First-principles data

Mg7Pt2C in No. 139 by r2SCAN => ρ 5.46 g/cm³, E_hull (compound itself excluded from the hull) 246 meV/atom, cohesive energy E_c 3.34 eV atom⁻¹, N(E_F) 0.38 per eV per atom
MgAl2Se4 in R-3m by r2SCAN => formation energy -1.14 eV atom⁻¹
BeTh2O5 in No. 8 by HSE06 => formation energy -3.51 eV atom⁻¹
Na2TiS3 in C2/m by r²SCAN+rVV10 => volume per atom 19.2 A^3/atom